compound; system; theory; remark; result
gallium vacancy in the vicinity of the interface between a pseudomorphic Al₀.₂₅Ga₀.₇₅N layer and GaN(0001); 4.2 Å inside GaN from its N-polar (0001̄) interface with Al₀.₂₅Ga₀.₇₅N (interface 2), bonded to 4 N; HSE06; "one site in one model; a metastable level; a broken-symmetry spin state; this method missed its lab check"; "vertical CTL from q = +1 to q = 0 with respect to the GaN VBM 1.07 eV; Franck-Condon shift in the final state of the +1 → 0 charge transition 0.36 eV; vertical CTL from q = 0 to q = +1 with respect to the GaN VBM 0.29 eV; Franck-Condon shift in the final state of the 0 → +1 charge transition 0.43 eV; ΔQ (+1/0) 1.8 amu^½ Å"
monoclinic HfO₂; (N(O) + Liᵢ) complex, q = 0, 4-fold coordinated O site, host O–Hf bond lengths 2.14–2.25 Å; r2SCAN; "such values missed their lab check, which had only other elements; the frozen core may make Hf's shifts 10 to 20% too large"; "initial-state chemical shift of the hafnium 4f binding energy for one atom 2.0 Å from the centre of the defect, referenced to the perfect lattice -0.30 eV; initial-state chemical shift of the hafnium 4f binding energy for one atom 2.3 Å from the centre of the defect, referenced to the perfect lattice -0.17 eV; initial-state chemical shift of the hafnium 4f binding energy for one atom 2.6 Å from the centre of the defect, referenced to the perfect lattice -0.28 eV; initial-state chemical shift of the hafnium 4f binding energy for one atom 3.2 Å from the centre of the defect, referenced to the perfect lattice -0.21 eV; initial-state chemical shift of the hafnium 4f binding energy for one atom 3.5 Å from the centre of the defect, referenced to the perfect lattice 0.11 eV"